Calculated properties

Mg2Ag3Ga (Cmmm) was studied in r²SCAN, where its Ag 4d partial density of states at the Fermi level per eV per Ag atom equals 0.033, its Ga 4s partial density of states at the Fermi level per eV per Ga atom equals 0.083 and its Ga 4p partial density of states at the Fermi level per eV per Ga atom equals 0.44.
monoclinic C18H18OSi (P21, monoclinic) was studied in r2SCAN+rVV10, where its electron effective mass m* equals 18.00 m_0.
Within r2SCAN+rVV10, Sb(SeO3)2 (R3) is found to have a ⟨q_Bader⟩(Sb) of 2.61 e, a ⟨q_Bader⟩(Se) of 2.06 e and a ⟨q_Bader⟩(O) of -1.12 e.
Within r2SCAN+rVV10, hexagonal Cs6BaO4 (cesium barium oxide) (P63mc, hexagonal) is found to have an average Bader volume of Cs of 33.5 Å3, an average Bader volume of Ba of 24.0 Å3 and an average Bader volume of O of 19.5 Å3.
Within r²SCAN, tetragonal HfZr2InN (hafnium zirconium indium nitride) (P4/mmm, tetragonal) is found to have an electric field gradient Vzz at N of -2.63 ×10²¹ V/m², a N-site field-gradient asymmetry parameter of 0.00, a magnitude of CQ(N) of 1.30 MHz and a highest-frequency N NQR line of 0.976 MHz.
Within r²SCAN, monoclinic K4OsO4 (potassium osmium oxide) (C2/m, monoclinic) is found to have a K 3p orbital occupancy per atom of 5.9, a VBM-referenced center of mass of the occupied K 3p partial DOS of -14.18 eV, an Os 5d orbital occupancy per atom of 5.6, a VBM-referenced center of mass of the occupied Os 5d partial DOS of -3.64 eV, an O 2p orbital occupancy per atom of 5.0 and a VBM-referenced center of mass of the occupied O 2p partial DOS of -3.40 eV.
Within r²SCAN, L21 TmPd2In is found to have an enthalpy of formation of -0.92 eV per atom.
Within r²SCAN, orthorhombic Ta6VRu5 intermetallic (Cmmm, orthorhombic) is found to have a Fermi-level density of states of 0.66 per eV per atom.
Within r²SCAN, cubic ordered CoGa0.5Al0.5 (Fm-3m, cubic) is found to have a Fermi-level density of states of 0.21 per eV per atom.
Within r²SCAN, tetragonal SrCuSi3 (strontium copper silicide) (I4mm, tetragonal) is found to have an average Bader volume of Sr of 17.2 Å3, an average Bader volume of Cu of 15.9 Å3 and an average Bader volume of Si of 18.8 Å3.
Within r²SCAN, monoclinic Ca3Hf2ZrN6 (calcium hafnium zirconium nitride) (C2/m, monoclinic) is found to have an average Bader volume of Ca of 11.5 Å3, an average Bader volume of Hf of 10.8 Å3, an average Bader volume of Zr of 10.8 Å3 and an average Bader volume of N of 15.0 Å3.
Within r2SCAN + spin-orbit coupling, tetragonal europium fluorochloride (P4/nmm, tetragonal) is found to have a spin magnetization μ₀M of 1.40 T.
ScZn3 (Cmcm) was studied in r²SCAN, where its ⟨q_Bader⟩(Sc) equals 1.54 e and its ⟨q_Bader⟩(Zn) equals -0.51 e.
Within r²SCAN, tetragonal ThPd2Si2 (thorium palladium silicide) (I4/mmm, tetragonal) is found to have a DOS(EF) (with SOC) of 0.42 per eV per atom.
Within r²SCAN, La3Co2In3 (C2/m) is found to have a stiffness coefficient c46 of -3.0 GPa.
orthorhombic Rb2ZnSn intermetallic (Cmcm, orthorhombic) was studied in r²SCAN, where its E_above_hull equals 0.0 meV/atom, its cohesive energy per atom equals 1.79 eV per atom, its mass per unit volume equals 3.73 g/cm³ and its SOC-corrected formation energy equals -0.235 eV per atom.